| crystal | symmetry | functional | result |
|---|---|---|---|
| RaGeN2 | Cmce | r²SCAN shifted to the HSE06 gap | refractive index for 589 nm light polarised parallel to the a-axis 2.36; refractive index at 589 nm for light polarized along b 2.34; refractive index n in the crystallographic c direction at λ = 589 nm 2.34 |
| Br₄Cs₂O₂Pu | C2/m | r²SCAN+rVV10 shifted to the HSE06 gap | index of refraction at 589 nm along a principal axis tilted 47° from a 1.87; refractive index (589 nm, 36° from c) 2.11; refractive index at 589 nm for light polarized along b 2.15 |